Calculated properties

A Fe interstitial defect (Fe_i) in InAl3As4 (indium aluminum arsenide) (P-43m) (ordered alloy) was studied in r²SCAN with HSE06 band edges (remark: a lower state may be missing), where its ZPL position for hole capture by a center of charge 0 equals 1.40 eV, its reorganization energy for hole capture by the q = 0 defect equals 0.26 eV, its average phonon energy for hole capture in charge state 0 equals 34 meV, its classical barrier ΔEb for non-radiative hole capture in the 0 charge state equals 1.28 eV and its FWHM at 300 K of the luminescence from hole capture by a centre of charge 0 equals 0.29 eV.